Calculated properties

When Pca2₁ Hf<sub>0.5</sub>Zr<sub>0.5</sub>O<sub>2</sub> with 3.12% Ba on cation sites, compensated by vacancies on 1.56% of O sites (in-plane cell vectors of the polar phase's (111) plane scaled by 0% biaxial strain, own orientation of lowest energy, one special quasi-random Zr<sub>16</sub>Hf<sub>15</sub>BaO<sub>63</sub> cell) is calculated with r²SCAN (remark: not checked against measurements), the energy relative to the polar Pca21 film is 0.0 meV per formula unit.